Calculated properties

AgScZrS$_4$ (Imma), evaluated at temperature T = 300 K by DFT (r2SCAN) => frequency below which heat is carried (50%) 39 cm-1, frequency below which heat is carried (90%) 141 cm-1
La2Si2O7 (P1), at 600 K by DFT (r2SCAN) => frequency below which heat is carried (50%) 56 cm-1, frequency below which heat is carried (90%) 356 cm-1
Hf$_2$(CN$_2$)N$_2$ (P$\bar{3}$m1), evaluated at temperature T = 300 K by DFT (r2SCAN) => frequency below which heat is carried (50%) 76 cm-1, frequency below which heat is carried (90%) 518 cm-1
OsGa$_3$ (P4$_2$/mnm), evaluated at temperature T = 300 K by DFT (r2SCAN) => frequency below which heat is carried (50%) 50 cm-1, frequency below which heat is carried (90%) 115 cm-1
BiCuO$_2$ (P2$_1$/m), evaluated at temperature T = 300 K by r²SCAN+rVV10 => frequency below which heat is carried (50%) 37 cm-1, frequency below which heat is carried (90%) 121 cm-1
LiNd$_2$OsO$_6$ (P2$_1$/c), evaluated at temperature T = 300 K by DFT (r2SCAN) => frequency below which heat is carried (50%) 52 cm-1, frequency below which heat is carried (90%) 125 cm-1
La$_3$CuSiSe$_7$ (P6$_3$), evaluated at temperature T = 600 K by r²SCAN+rVV10 => frequency below which heat is carried (50%) 34 cm-1, frequency below which heat is carried (90%) 80 cm-1
AgPt2Se3 (P-3m1), at 600 K by DFT (r2SCAN) => frequency below which heat is carried (50%) 34 cm-1, frequency below which heat is carried (90%) 137 cm-1
SnN2 (Pa-3), at 300 K by DFT (r2SCAN) => frequency below which heat is carried (50%) 92 cm-1, frequency below which heat is carried (90%) 204 cm-1
Ni$_3$B (Pnma), evaluated at temperature T = 300 K by DFT (r2SCAN) => frequency below which heat is carried (50%) 81 cm-1, frequency below which heat is carried (90%) 205 cm-1
Sr$_2$MnAlO$_5$ (Ima2), evaluated at temperature T = 300 K by r²SCAN+U => frequency below which heat is carried (50%) 67 cm-1, frequency below which heat is carried (90%) 422 cm-1
Sr$_2$Bi$_2$O$_5$ (P2$_1$/m), evaluated at temperature T = 300 K by DFT (r2SCAN) => frequency below which heat is carried (50%) 34 cm-1, frequency below which heat is carried (90%) 116 cm-1
NiMnS$_4$ (C2/m), evaluated at temperature T = 600 K by r²SCAN+rVV10 => frequency below which heat is carried (50%) 93 cm-1, frequency below which heat is carried (90%) 157 cm-1
Zr$_3$Pt$_4$Sb$_4$ (I$\bar{4}$2m), evaluated at temperature T = 300 K by DFT (r2SCAN) => frequency below which heat is carried (50%) 42 cm-1, frequency below which heat is carried (90%) 91 cm-1
CdSiSb$_2$ (I$\bar{4}$2d), evaluated at temperature T = 600 K by r²SCAN+rVV10 => frequency below which heat is carried (50%) 26 cm-1, frequency below which heat is carried (90%) 91 cm-1
Ba$_2$ZnS$_2$F$_2$ (P$\bar{4}$m2), evaluated at temperature T = 300 K by DFT (r2SCAN) => frequency below which heat is carried (50%) 49 cm-1, frequency below which heat is carried (90%) 135 cm-1